Computed values

HSE06 predicts that a neutral O vacancy (2-fold site) in K2Hg2SO3Cl4 (P21/m) (24-atom cell, from the pure elements) has a formation energy of 2.6 eV.